First-principles data

SrOsPH [P4/nmm, tetragonal] was studied in r²SCAN, where its phonon-limited resistivity at 300 K along the best direction in r2SCAN equals 16.64 μΩ cm, its ratio of the highest to the lowest resistivity by direction in r2SCAN equals 101.12, its phonon-limited resistivity at 77 K by Ziman's formula in r2SCAN equals 3.76 μΩ cm, its rise of the phonon-limited resistivity with temperature at 300 K equals 0.38 % per K, its Drude lifetime of the electrons at 300 K in r2SCAN equals 24.0 fs and its plasma energy in r2SCAN equals 2.86 eV.